DFT results

* WAl5 (P6322), rhenium substitutional on aluminum (Re_Al) (site 3 of 3), on 1 of 30 sublattice sites: TM density of electronic states g(E) within roughly 0.4 eV on either side of the Fermi level 0.284 states/eV per atom
* Ag4TeSeS4 (Cm): DFT (r2SCAN) density of electronic states g(E) within roughly 0.4 eV on either side of the Fermi level 0.453 states/eV per atom